| crystal | symmetry | system | measured | functional | result |
|---|---|---|---|---|---|
| MgO3Si | #8 | biaxially strained by -1.5% in the (100) plane | unstrained MgO3Si (orthopyroxene, Pbca): density = 3.198 g/cm³ | GGA-PBEsol | lattice constant a 12.64 Å; lattice constant b 2.770 Å; lattice constant c 5.897 Å; density 3.316 g/cm³; mean distance to the nearest neighbour 1.739 Å; shortest distance from Mg to its first shell of neighbours 1.822 Å |
| PdIn4 | C2/m | - | - | WC | theoretical band gap 0.0 eV |
| GeS2Se2Sn | - | nanosheet, uniaxial ε = +2.4% along the shortest lattice translation | - | HSEsol | theoretical smallest direct gap 1.359 eV |
| GeMg4O8Si | #82 | - | - | rigid-ion Morse (force field) | volume 12 Å³ per atom |